Formula & Space group & Case & Functional & Calculated band gap [eV] & measured \\
\hline
Ca$_3$YAl$_8$ & P3m1 & - & r²SCAN & 0.00 & - \\
WMoRu$_5$Cu & Amm2 & - & PBEsol & 0.00 & - \\
InGa$_4$AlN$_6$ & P3m1 & - & r²SCAN & 1.44 & - \\
GaAlN$_2$ & I$\bar{4}$2d & (001) plane strained biaxially by -0.75% & r²SCAN & 3.50 & - \\
MgSiO$_3$ ilmenite & - & - & HSE06+D3(BJ) & 8.30 & MgSiO3 (enstatite, Pbca): band gap 8.8 eV (300 K, normal-incidence specular reflectance) \\
Cr$_2$Pd & P4/nmm & at a pressure of 2 GPa & HSE06 & 0.00 & - \\
Ti2Nb4N3 & Cm & - & PBEsol & 0.00 & - \\
GeSb$_2$Te$_4$ & R3m & - & LAK & 0.21 & - \\
Si$_2$CN$_4$ & Aea2 & (001) plane strained biaxially by -0.5% & r2SCAN+D4 & 4.97 & - \\
SrCaCd$_2$ & Amm2 & constrained to the SrCaAg$_2$ lattice & PBEsol & 0.00 & - \\
Pb$_4$SSe$_2$Te & R3m & - & HSE06 & 0.87 & - \\
KNaS & P4/nmm & - & DSH & 4.82 & - \\